First-principles data

Formula; Case; Functional; Remark; Quadrupole coupling C_Q of ¹⁷O [MHz]
a-InGaZnO4; "O atom (bonded to 1 In, 1 Ga and 1 Zn; 3.90 Å from the defect) at interstitial H (charge +1; as a hydroxyl; nearest metals Zn at 2.5 Å, Ga at 2.5 Å, In at 2.6 Å, Zn at 2.6 Å and In at 2.9 Å)"; LAK on r2SCAN geometries; "such values missed their lab check; a learned potential made the glass; includes a lasting rearrangement of the glass; the sign means little, as η is near 1"; 3.34